r2SCAN gives an In atom (bonded to 5 O and 1 H; to 6 O without the defect; 1.93 Å from the defect) at an O vacancy holding one H (charge -1; as H on metal; the missing O was bonded to 1 In, 1 Ga and 1 Zn; nearest metals Zn at 1.6 Å, In at 2.0 Å, Ga at 2.5 Å, Zn at 3.1 Å and Zn at 3.5 Å) in a-InGaZnO4 (cooling rate 270 K/ps) (remark: such values missed their lab check, which had only other elements; a learned potential made the glass; it may ionize in a larger cell; metals trap two of the electrons, and in HSE06 such forms are almost never as stable as charge +1; includes a lasting rearrangement of the glass) a C_Q (e²qQ/h) of ¹¹⁵In of 191 MHz and a quadrupolar asymmetry parameter ηQ of 0.64.